First-principles data

tetragonal Nb4Au (I4/m, no. 87) was studied in WC, where its density of states within about 0.4 eV of the Fermi level equals 1.005 states/eV per atom. triclinic SrAgI6 (P-1, no. 2) was studied in LDA (remark: doubtful: it relaxed to a cell whose proportions differ from the given one's by over 8%), where its density of states within about 0.4 eV of the Fermi level equals 0.495 states/eV per atom. Within PBEsol+SOC, rhombohedral MnNi3 (R-3m, no. 166) is found to have a density of states within about 0.4 eV of the Fermi level of 1.191 states/eV per atom, a largest spin moment on one atom of 3.172 μB and a largest orbital moment on one atom, in size of 0.025 μB. In the lab, MnNi3 (Cu3Au type, ordered, Pm-3m) shows an ordered moment of 3.18 μB (for Mn, 298 K, neutron diffraction). monoclinic SrCaPt2Ga (C2, no. 5) was studied in BEEF-vdW, where its density of states within about 0.4 eV of the Fermi level equals 0.448 states/eV per atom and its energy of mixing from Ca2Pt2Ga and Sr2Pt2Ga in the Immm structure equals 9.413 meV/atom. Within SCAN, orthorhombic Ag2ZnGa (Fmmm, no. 69) is found to have a density of states within about 0.4 eV of the Fermi level of 0.274 states/eV per atom. tetragonal Mg3Y2Mn (P4/mmm, no. 123) was studied in PBEsol, where its density of states within about 0.4 eV of the Fermi level equals 0.977 states/eV per atom, its spin polarisation near the Fermi level equals -12.90 % and its largest spin moment on one atom equals 3.772 μB. tetragonal Zr4Hf4SiGe3 (I4mm, no. 107) was studied in N12-SX, where its density of states within about 0.4 eV of the Fermi level equals 0.497 states/eV per atom. Mn2SnNi9 (P-3m1) was studied in r2SCAN, where its density of states within about 0.4 eV of the Fermi level equals 0.617 states/eV per atom, its spin polarisation near the Fermi level equals -30.69 % and its largest spin moment on one atom equals 3.656 μB. Zr6Al2GaC3 (C2/m) (-1% biaxial strain in the (001) plane) was studied in PBEsol, where its density of states within about 0.4 eV of the Fermi level equals 0.427 states/eV per atom, its energy relative to the unstrained cell equals 3.112 meV/atom and its mean in-plane stress, positive in tension equals -3.010 GPa. Within r2SCAN, orthorhombic Ca2Pt5AuAl4 (Cmmm, no. 65) (uniaxial strain ε = +1.5% along [001]) (remark: doubtful) is found to have a density of states within about 0.4 eV of the Fermi level of 0.296 states/eV per atom and an energy relative to the unstrained cell of 2.943 meV/atom. Fe6Pt4NiPd (I4/mmm) was studied in optPBE-vdW, where its density of states within about 0.4 eV of the Fermi level equals 0.814 states/eV per atom, its spin polarisation near the Fermi level equals -47.38 %, its largest spin moment on one atom equals 2.885 μB and its energy of mixing from Fe3Pt2Pd and Fe3Pt2Ni in the P4/mmm structure equals 3.744 meV/atom. MgMoSe4 (C2/c) was studied in rMS-RPBEl, where its density of states within about 0.4 eV of the Fermi level equals 0.356 states/eV per atom. Within HSE06, tetragonal Ti2Ge (I4/mcm, no. 140) is found to have a density of states within about 0.4 eV of the Fermi level of 0.387 states/eV per atom and a highest zone-centre vibration of the computed cell of 351.3 cm⁻¹. monoclinic Sc3Hf2ZrIr6 (C2/m, no. 12) was studied in r²SCAN+SOC, where its density of states within about 0.4 eV of the Fermi level equals 0.497 states/eV per atom. monoclinic ordered PbSi0.5Ge2.5 (Cm, no. 8) was studied in PBEsol, where its density of states within about 0.4 eV of the Fermi level equals 0.175 states/eV per atom, its shear modulus (Hill average) equals 26.91 GPa, its Young's modulus (Hill average) equals 69.05 GPa, its highest zone-centre vibration of the computed cell equals 349.9 cm⁻¹, its energy of mixing from PbSi3 and PbGe3 in the C2/m structure equals 5.734 meV/atom and its Poisson's ratio (Hill average) equals 0.283. Within SCAN, AuSn (Fm-3m) (remark: doubtful) is found to have a density of states within about 0.4 eV of the Fermi level of 0.488 states/eV per atom. Within PBEsol+SOC, tetragonal Zn3CoN (P4/mmm, no. 123) is found to have a density of states within about 0.4 eV of the Fermi level of 0.429 states/eV per atom, a largest spin moment on one atom of 0.583 μB and a largest orbital moment on one atom, in size of 0.025 μB. Within r2SCAN, tetragonal V3Mn2Co (P4/mmm, no. 123) (remark: doubtful: the cell isn't fully relaxed) is found to have a density of states within about 0.4 eV of the Fermi level of 0.861 states/eV per atom, a spin polarisation near the Fermi level of 13.48 % and a largest spin moment on one atom of 2.527 μB. tetragonal HgAu5Cu2 (I4/mmm, no. 139) was studied in PBEsol, where its density of states within about 0.4 eV of the Fermi level equals 0.295 states/eV per atom and its highest zone-centre vibration of the computed cell equals 183.4 cm⁻¹. trigonal ordered PtSe1.2Te0.8 (P3m1, no. 156) was studied in r²SCAN+SOC, where its density of states within about 0.4 eV of the Fermi level equals 0.316 states/eV per atom. Within HSE06, orthorhombic Hf3C (Immm, no. 71) is found to have a density of states within about 0.4 eV of the Fermi level of 0.547 states/eV per atom and a highest zone-centre vibration of the computed cell of 618.8 cm⁻¹. Within vdW-DF-cx, TaSi5C4Ge2 (P3m1) is found to have a density of states within about 0.4 eV of the Fermi level of 0.283 states/eV per atom. cubic Cd3SnSe4 (Pm-3m, no. 221) was studied in PBEsol, where its density of states within about 0.4 eV of the Fermi level equals 0.168 states/eV per atom, its shear modulus (Hill average) equals 30.42 GPa, its Young's modulus (Hill average) equals 79.42 GPa, its highest zone-centre vibration of the computed cell equals 152.7 cm⁻¹, its energy of mixing from CdSe and SnSe in the Fm-3m structure equals -8.666 meV/atom and its Poisson's ratio (Hill average) equals 0.305. hexagonal Co9Ni2Ir (P-62m, no. 189) was studied in PBEsol, where its density of states within about 0.4 eV of the Fermi level equals 1.082 states/eV per atom, its spin polarisation near the Fermi level equals -31.00 %, its shear modulus (Hill average) equals 115.5 GPa, its Young's modulus (Hill average) equals 299.9 GPa, its highest zone-centre vibration of the computed cell equals 297.6 cm⁻¹ and its largest spin moment on one atom equals 1.692 μB.